First-principles data

Pb4Ge3Si3 (space group Imm2, No. 44)
functional: r²SCAN
mean density of states in a window of roughly ±0.2 eV centred on EF: 0.123 states/eV per atom

SrPb2Te3 (space group P-3m1)
functional: PET-OMAD-S (machine-learned potential)
average volume per atom: 34.5 Å3/atom